Computed values

formula	system	method	remark	co-adsorption energy of both molecules before reaction (negative if bound) [eV]	reaction energy from the separated reactants to the separated products [eV]	energy of the adsorbed product state with respect to the separated reactants [eV]	total desorption energy of both volatile products [eV]
OH-terminated a-SiO2, 4.1 OH/nm²	etch step (*O)3Si(OH) + HF(g) + H2O(g) → (*O)3SiF + H2O(g) + H2O(g) (HF replacing OH, with H2O as the proton's relay), at a site where one Si atom starts bonded to O at 1.59, O at 1.61, O at 1.64, O at 1.65 Å, 1.45 nm² cell	HSE06-D3(BJ)//r2SCAN+rVV10	not checked against measurements; one patch of a glass that a learned potential made; one site of one small amorphous model; the surface is metastable, as it has a lower form	-1.30	-0.23	-0.78	0.54